Computed values

Crystal, Case, Method, Remark, "ΔΦBn (mean of top and bottom interfaces, up minus down polarization) [eV]", up-polarity energy with respect to down polarity [J/m²]
"shorted Hf0.5Zr0.5O2-based FeCAP (Pca21 phase, (001) orientation) with CoSi2(001) electrodes terminated by silicon", "8 cation planes thick, ordered alloy, fluorite-type CoSi2 strained to fit the film, abrupt single-domain model, polarization counted from cubic fluorite, with 1/2 O removed for each outermost cation at its top interface", LDA on r2SCAN+rVV10 geometries, not checked against measurements; the electrode is strained by up to 5.1%, -0.25, 0.21